Crystal & System & Theory & Remark & Result \\
\hline
a shorted capacitor of polar (Pca21) Hf0.5Zr0.5O2 (001) between N-ended WN(0001) electrodes & 8 cation planes thick, ordered alloy, NiAs-type WN strained to fit the film, abrupt single-domain model, polarization counted from cubic fluorite & LDA on r2SCAN+rVV10 geometries & the same calculation in r2SCAN+rVV10 missed its lab check; the electrode is strained by up to 7.2%; the relaxation didn't fully converge; an electrode reconstructed; includes any change in the interface's bonding & n-type Schottky barrier for P away from the electrode relative to P toward it -1.32 eV \\
an O vacancy near the interface of orthorhombic Hf0.5Zr0.5O2(100) on amorphous Al2O3 & 0.0 Å into the amorphous Al2O3 from interface 1, at a site bonded to 2 Al + 1 Hf + 1 Zr & HISS & one site in one model; the same calculation in HSE06 missed its lab check & effective Hubbard correlation energy U of the defect at charge 0 0.76 eV; effective Hubbard correlation energy U of the defect at charge -1 0.57 eV \\
isolated neutral Ne–Mg atom pair & most stable electronic state found, plus sign indicates excess positive charge on the Mg side & scalar-relativistic r2SCAN & - & electric dipole moment at an internuclear distance of 0.8 Å -0.04 D; electric dipole moment at an internuclear distance of 0.9 Å -2.17 D; electric dipole moment at an internuclear distance of 1 Å -2.57 D; electric dipole moment at an internuclear distance of 1.1 Å -2.76 D; electric dipole moment at an internuclear distance of 1.2 Å -2.88 D; electric dipole moment at an internuclear distance of 1.3 Å -2.95 D \\
reaction of the F⁻ anion with Si(OSiH$_{3}$)(OH)$_{2}$–OH (model compound for SiO$_{2}$) that cleaves the Si–O linkage in water & 3 additional explicit waters, etchant concentration 1 mol/L, associative mechanism, alternative to the lowest-energy path located & ωB97M-V/C-PCM//B3LYP-D4 & this method missed its lab check & Δ‡G at 25 °C (greatest increase from the reactants or any preceding local minimum) 78.1 kJ mol⁻¹ \\